Computed values

In5SbP2S3 (#25)
functional: sX-LDA
remark: doubtful: it includes the strain energy of another functional's geometry
excess enthalpy over a mechanical mixture of Pmm2 In5Sb3S3 and Pmm2 In5P3S3: 14.89 meV per atom